We ran HSE06 on r2SCAN geometries on an O atom (bonded to 3 In and 1 Zn; 2.25 Å from the defect) at an O vacancy holding two H (charge 0; as two H on metals; the missing O was bonded to 2 In and 1 Zn; nearest metals Zn at 1.9 Å, In at 2.2 Å, In at 2.4 Å, Zn at 3.2 Å and In at 3.4 Å) in amorphous oxide of In and Zn in the atomic ratio 5:1 (remark: such values missed their lab check; a learned potential made the glass; the structure isn't a minimum in HSE06) and found that its C_Q (e²qQ/h) of ¹⁷O is 4.70 MHz.

When a single Ti adatom on β-Si3N4(10-10) with 4.5 NH2 and 4.5 NH per nm² (adsorbed without reacting with the surface) is calculated with HSE06+D3(BJ)//r2SCAN+rVV10 (remark: the same calculation in r2SCAN+rVV10 missed its lab check; may include a change of the surface itself), the adatom adsorption energy vs. free atom, sign chosen so that positive means bound is 1.46 eV.

When a free-standing (010) slab, 0.93 nm thick, of rhodium silicide RhSi (space group Pnma, #62) (6-layer slab at 300 K, current in the [001] direction) is calculated with PBEsol + non-self-consistent spin-orbit coupling on rescaled r2SCAN geometries (remark: not checked against measurements), the ballistic Landauer conductance per width is 1.99 G₀/nm, the area-normalized ballistic conductance is 0.167 ×10¹⁵ S/m², the specific ballistic conductance (G/A) divided by its bulk value is 0.708 and the bulk-normalized conductivity (CRTA, same τ as bulk) is 0.376.

We ran PBEsol on HSE06 geometries on a pair made of a substitutional sulfur atom and fluorine in an interstitial position (S_Si–F_i) in Si (charge 0, spin 1/2, about Cs symmetry, nucleus: Si with 4 Si at 2.36 to 2.37 Å, 5.88 Å from the atom with the most spin, mean of 3 alike) (remark: probably depends on the cell's size; sensitive to the k-mesh; the isotropic part lacks core polarization) and found that its isotropic ²⁹Si hyperfine parameter A_iso is -19.6 MHz and its A_dip(²⁹Si) (A∥ = A_iso + 2A_dip) is -0.25 MHz.